Simulation summary

compound, space group, case, theory, remark, result
chalcopyrite silver gallium sulfide, I-42d, "ruthenium substitutional on gallium, 1 out of 10", DFT (r2SCAN), -, theoretical energy separation between the highest filled and lowest empty states 0.101 eV
MgPdRhZn, F-43m, "(110) surface plane, 8.6 Å slab", r2SCAN+SOC, doubtful, average DOS within approximately ±0.2 eV of the Fermi level 0.309 states/eV per atom
PtS3SeSn, Cm, "antimony substitutional on selenium (next to 3 Sn), 1 out of 6", rVV10, -, substitution energy E_sub 1.55 eV
KCaClBr2, Cmcm, "(100) surface, 8.4 Å film", DFT-PBEsol, -, surface energy per unit area 0.35 J/m2